- I atom adsorbed on the Al/Ni-terminated (110) surface of NiAl: rev-vdW-DF2 shortest interfacial I–Ni bond, adsorbate I to surface Ni 2.68 Å, shortest interfacial I–Al bond, adsorbate I to surface Al 3.00 Å
- cyclo[CH(SiI)CHCHCHCH]/δ-Ni2Si(100), Ni-terminated (axes b < a < c): rev-vdW-DF2 shortest interfacial I–Ni bond, adsorbate I to surface Ni 2.57 Å, shortest interfacial Si–Ni bond, adsorbate Si to surface Ni 2.25 Å, shortest silicon-silicon bond from adsorbate to surface 2.78 Å, shortest interfacial C–Ni bond, adsorbate C to surface Ni 2.07 Å, I-Si bond length of the adsorbed species 2.69 Å, Si-C bond length of the adsorbed species 1.96 Å